Simulation summary

gaseous ScCl2(AsH3), name: (arsine)dichloroscandium
functional: ωB97M-V//ωB97X-D3(BJ)
remark: not checked against measurements
adiabatic EA with the anion optimized to a complex of weakly interacting fragments: 0.99 eV

insertion channel of the gas-phase SiCl2 + Ti(CH3)Cl3 reaction leading to Ti(SiCl2CH3)Cl3
functional: ωB97M-V//ωB97X-D3(BJ)
remark: this method missed its lab check on activation energies
activation enthalpy at 298 K relative to the separated reactants on the singlet surface: 2.7 kJ/mol